Simulation summary

crystal & symmetry & system & theory & remark & isotropic ²⁷Al HFCC [MHz] & ²⁷Al dipolar hyperfine coupling b (A$_{∥}$ = a$_{iso}$ + 2b) [MHz] \\
\hline
wurtzite AlN & P63mc & Ga on Al's site next to a vacancy of N, charge +2, spin 1/2, about Cs symmetry, nucleus: Al with 3 N at 1.83 to 1.84 Å, 3.39 Å from the atom with the most spin, mean of 2 alike & DD-PBE0 on HSE06 geometries & the isotropic part lacks core polarization & 39.5 & 10.8 \\
α-Al$_{2}$O$_{3}$ & No. 167 & calcium–calcium complex ($\mathrm{Ca_{Al}}$–$\mathrm{Ca_{Al}}$), charge -1, spin 1/2, about C1 symmetry, nucleus: Al with 6 O at 1.84 to 1.99 Å, 1.85 Å from the atom with the most spin & r²SCAN on HSE06 geometries & the isotropic part lacks core polarization & -12.4 & 0.87 \\